formula  space group  case  theory  remark  highest spin magnetic moment among all atomic sites [Bohr magnetons]
NiGaO3  R-3  -  HSE03  -  0.930
Co2V2O7  C2/m  (1 1 0) slab, film thickness 9.8 Å  HSEsol  -  2.712
Gd4Nb4PO15  P1  -  DFT (PBEsol)  -  6.877
Nb3VSe8  Imm2  -  HSE12s  -  1.916
CsTbS2  R-3m  -  TASK  -  5.800
Gd2Si2O7  P21/c  -  r2SCAN meta-GGA  -  6.921
Tl4Cr2F2ICl5  C2/m  -  HISS  -  3.306
SrCuO2  Cmcm  Mn substituting for Cu, 1 in 8  HSE03  -  3.346
Ca4FeO5  I4/m  (1 1 0) slab, film thickness 10.4 Å  HSE06 hybrid DFT  doubtful: the result may have an error that comes from the set-up or the analysis  3.498
MnNbO4  I-4m2  (1 0 0) slab, film thickness 3.9 Å  DFT (PBEsol)  -  3.538
LiMnZrS4  Imma  -  HSE06 hybrid DFT  -  4.072
Cs2MnSnTe4  P-1  -  r2SCAN meta-GGA  -  4.505